First-principles data

Within r2SCAN+rVV10, the band of the Si-Cl stretch of Cl bonded to Si (mixed with the motion of the slab's own bonds; one mode per cell) at the reacting site before the step Cl* + H* → HCl(g) (with both atoms from the first of two neighbouring top atoms that aren't dimerised (SiH-Cl and GeH-H); each site atom also has an outer H) on Si (001) (2×1 phase, H-capped elsewhere) (simulation cell of 2.4 nm²) is found to have a mean bond length ⟨r⟩ of the stretching bonds of 2.072 angstrom and an axial component of the bond's Cartesian interatomic force constant of 13.7 eV/Å².
The band of the Si-O stretch of OH bonded to Si (mixed with the motion of the slab's own bonds; one mode per cell) at the reacting site after the step O-H* + Hf(OMe)4 → O-Hf(OMe)3* + MeOH on OH-terminated α-cristobalite SiO2(101) with 4.9 single Si-OH groups per nm² (simulation cell of 1.6 nm²) was studied in r2SCAN+rVV10 (remark: the product may have lower forms), where its mean bond length ⟨r⟩ of the stretching bonds equals 1.615 angstrom, its axial component of the bond's Cartesian interatomic force constant equals 28.0 eV/Å² and its proportion of the band due to the named motion equals 75 %.